Computed values

When TiV4W8Hg2 (P21/m) is calculated with r²SCAN (remark: the magnetic order is undecided), the largest atom-resolved magnetic moment is 1.17 Bohr magnetons, the saturation magnetic polarisation Js is 0.00 T, the Fermi-level spin polarization magnitude is 0.00 % and the energy change from FM to the most stable non-FM ordering is -4 meV per magnetic atom.